Simulation summary

Mn at the Σ13 (431)[-111] symmetric tilt grain boundary in fcc Cu (1.02 solute atoms per nm²) was studied in PBEsol (remark: the same calculation in r2SCAN missed its lab check), where its segregation energy at the most favorable segregation site, referenced to the lowest-energy bulk Cu site (negative means segregation is favorable) equals -0.28 eV.